DFT results

Cs2PbSn2Se4 [C2/m, No. 12] | r2SCAN+rVV10 | distance to the convex hull: 20 meV/atom | E_coh per atom: 3.37 eV per atom | D_calc: 5.59 g cm⁻³ | E_form (SOC): -0.853 eV per atom
CaLaO2I [P21/m] | r2SCAN+SOC | spin splitting of the valence band: 0.00 meV | valence-band spin-splitting coefficient α: 0.00 eV Å | conduction-electron spin splitting: 0.00 meV | spin-splitting strength α in the conduction band: 0.00 eV Å
FeCoGa2 [P4/mmm] | r2SCAN | mean Bader basin volume V_Bader of Fe: 12.2 Å^3 | mean Bader basin volume V_Bader of Co: 12.0 Å^3 | mean Bader basin volume V_Bader of Ga: 12.3 Å^3
Sc6UO12 [R-3, No. 148] | HSE06 | theoretical minimum vertical gap between the valence and conduction bands: 3.98 eV | theoretical electronic band gap Eg with SOC included: 3.63 eV | theoretical smallest direct gap including spin–orbit coupling (SOC): 3.69 eV
K2Co2F7 [Ama2, No. 40] | r2SCAN+U | energy separation to the next valence band of the same spin: 0.00 eV
Ca2MgGa4Al3 [P-4m2, No. 115] | r2SCAN | average volume per atom: 21 Å3/atom
Rb4U3PuTe8 [R-3m, No. 166] | r2SCAN+rVV10 | mean Bader basin volume V_Bader of Rb: 29.9 Å^3 | mean Bader basin volume V_Bader of U: 24.8 Å^3 | mean Bader basin volume V_Bader of Pu: 24.1 Å^3 | mean Bader basin volume V_Bader of Te: 50.3 Å^3
Ir4Si5 [P21/m] | r2SCAN | C44: 84.9 GPa | C55: 114 GPa | C66: 111 GPa | C15: -1.7 GPa | C25: 9.9 GPa | C35: -0.1 GPa